Li2SbNbO6 (R-3, rhombohedral) | DFT (PBEsol) | E_form -2.15 eV per atom
scheelite-type zirconium silicate, (100) biaxial strain, ε = +2% | DFT (PBEsol) (remark: doubtful) | me* 3.39 m0
Na6CSe (P-6m2) | PET-MAD-S 1.6 (machine-learned potential) | E_form 0.04 eV per atom
barium zirconate (P4mm, tetragonal), under 8 GPa pressure | DFT (PBEsol) (remark: doubtful) | wavenumber of the lowest-lying optical phonon at the Brillouin zone centre (negative if imaginary) 120.7 1/cm
MoTiZr2N4 (I-4m2, tetragonal), (001) biaxial strain, ε = +1% | PET-OMAD-S (machine-learned potential) | cell volume per atom 10.9 Å³/atom
ordered MgS0.5Se0.5 (P3m1, trigonal) | mBJ | me* 0.31 m0
S (P3221), at 3 GPa | PBE+D3(BJ) | theoretical Eg 1.27 eV [measured: S (orthorhombic, Fddd) at ambient pressure: band gap 2.6 eV]
Ga2CS (R3m, rhombohedral), uniaxially strained by -2% along [0001] | DFT (PBEsol) (remark: without LO-TO splitting) | top zone-centre optical mode 655 1/cm